Simulation summary

compound, case, functional, remark, "bond length F-F (the shortest at the defect, 72-site cell, one k-point) [Å]", "mean distance from Na to 3 F neighbours (for the defect's Na, 72-site cell, one k-point) [Å]"
fluorite CaF₂, "nearest-neighbor Fᵢ–Na_Ca pair, defect charge 0, Cs point symmetry", PBEsol at r2SCAN's lattice, the structure may be metastable in r2SCAN; the structure changed as it relaxed, 1.712, 2.215